Calculated properties

Q: What does PBEsol give for SrZn₂Y (space group Fm-3m, cubic)?
A: The Debye temperature from elastic wave velocities is 259.8 K.

Q: What does PET-OMAD-S (machine-learned potential) give for MgSO4 (space group Pmn21)?
A: The Debye temperature from elastic wave velocities is 576.2 K.

Q: What does PBEsol give for GaAl₂P₂Sb (space group I-4m2, tetragonal)?
A: The Debye temperature from elastic wave velocities is 379.5 K.

Task: estimate the LDA result for NaScTe2 (space group P-3m1).
Answer: Debye temperature from elastic wave velocities 242.2 K

Q: What does PBEsol give for BaCa2FeO5 (space group Immm) (remark: doubtful)?
A: The Debye temperature from elastic wave velocities is 524.4 K.

Task: estimate the PBEsol result for SrCaAg2 (space group Fm-3m).
Answer: Debye temperature from elastic wave velocities 193.8 K

Q: What does PBEsol give for Cd4ZnS3Se2 (space group R3m)?
A: The Debye temperature from elastic wave velocities is 217.8 K.

Q: What does PBEsol give for MgB₂GeO₆ (space group R-3, rhombohedral)?
A: The Debye temperature from elastic wave velocities is 795.1 K.